Calculated properties

Compound	System	Method	Remark	Result
isolated Cl⁰–Fe⁰ atom pair	pair potential normalized to the Coulomb repulsion of the bare nuclei, lowest electronic state obtained	scalar-relativistic r2SCAN	not checked against measurements	screening function φ(0.2 Å) 0.265; screening function φ(0.25 Å) 0.209; screening function φ(0.3 Å) 0.164; screening function φ(0.35 Å) 0.129; screening function φ(0.4 Å) 0.103; screening function φ(0.45 Å) 0.0825
isolated Li⁰–Fe⁰ atom pair	pair potential normalized to the Coulomb repulsion of the bare nuclei, lowest electronic state obtained	scalar-relativistic r2SCAN	not checked against measurements	screening function φ(0.07 Å) 0.607; screening function φ(0.1 Å) 0.511; screening function φ(0.125 Å) 0.448; screening function φ(0.15 Å) 0.396; screening function φ(0.2 Å) 0.311; screening function φ(0.25 Å) 0.242
isolated He⁰–Y⁰ atom pair	pair potential normalized to the Coulomb repulsion of the bare nuclei, lowest electronic state obtained	scalar-relativistic r2SCAN	not checked against measurements	screening function φ(3.5 Å) 0.000145
isolated Cr⁰–W⁰ atom pair	pair potential normalized to the Coulomb repulsion of the bare nuclei, lowest electronic state obtained	scalar-relativistic r2SCAN	not checked against measurements; lacks spin-orbit coupling, which matters here	screening function φ(1 Å) 0.00472; screening function φ(1.1 Å) 0.00298; screening function φ(1.2 Å) 0.00182; screening function φ(1.3 Å) 0.00104; screening function φ(1.4 Å) 0.000540; screening function φ(1.5 Å) 0.000231
isolated Sr⁰–W⁰ atom pair	pair potential normalized to the Coulomb repulsion of the bare nuclei, lowest electronic state obtained	scalar-relativistic r2SCAN	not checked against measurements	screening function φ(0.35 Å) 0.0823; screening function φ(0.4 Å) 0.0645; screening function φ(0.45 Å) 0.0512; screening function φ(0.5 Å) 0.0404; screening function φ(0.6 Å) 0.0254; screening function φ(0.7 Å) 0.0168
an isolated pair of neutral In and Cs atoms	lowest electronic state found, the interaction energy over the bare nuclei's repulsion	scalar-relativistic r2SCAN	not checked against measurements	screening function φ(2.4 Å) 0.000106; screening function φ(2.6 Å) 3.4e-05; screening function φ(2.8 Å) -8.98e-06; screening function φ(3 Å) -3.31e-05
an isolated pair of neutral Be and Ru atoms	lowest electronic state found, the interaction energy over the bare nuclei's repulsion	scalar-relativistic r2SCAN	not checked against measurements	screening function φ(1.5 Å) 0.000256; screening function φ(1.6 Å) -0.000494; screening function φ(1.8 Å) -0.00133
an isolated pair of neutral F and Y atoms	lowest electronic state found, the interaction energy over the bare nuclei's repulsion	scalar-relativistic r2SCAN	not checked against measurements	screening function φ(1 Å) 0.00939; screening function φ(1.1 Å) 0.00602; screening function φ(1.2 Å) 0.00355; screening function φ(1.3 Å) 0.00170; screening function φ(1.4 Å) 0.000302; screening function φ(1.5 Å) -0.000733
isolated He⁰–Si⁰ atom pair	pair potential normalized to the Coulomb repulsion of the bare nuclei, lowest electronic state obtained	scalar-relativistic r2SCAN	not checked against measurements	screening function φ(0.25 Å) 0.289; screening function φ(0.3 Å) 0.246; screening function φ(0.35 Å) 0.215; screening function φ(0.4 Å) 0.188; screening function φ(0.45 Å) 0.163; screening function φ(0.5 Å) 0.139
isolated B⁰–Hg⁰ atom pair	pair potential normalized to the Coulomb repulsion of the bare nuclei, lowest electronic state obtained	scalar-relativistic r2SCAN	not checked against measurements	screening function φ(0.2 Å) 0.221; screening function φ(0.25 Å) 0.170; screening function φ(0.3 Å) 0.135; screening function φ(0.35 Å) 0.107; screening function φ(0.4 Å) 0.0854; screening function φ(0.45 Å) 0.0692
an isolated pair of neutral Mg and Tc atoms	lowest electronic state found, the interaction energy over the bare nuclei's repulsion	scalar-relativistic r2SCAN	not checked against measurements	screening function φ(0.2 Å) 0.258; screening function φ(0.25 Å) 0.198; screening function φ(0.3 Å) 0.155; screening function φ(0.35 Å) 0.124; screening function φ(0.4 Å) 0.102; screening function φ(0.45 Å) 0.0842
isolated Li⁰–I⁰ atom pair	pair potential normalized to the Coulomb repulsion of the bare nuclei, lowest electronic state obtained	scalar-relativistic r2SCAN	not checked against measurements	screening function φ(0.8 Å) 0.0309; screening function φ(0.9 Å) 0.0226; screening function φ(1 Å) 0.0170; screening function φ(1.1 Å) 0.0128; screening function φ(1.2 Å) 0.00963; screening function φ(1.3 Å) 0.00695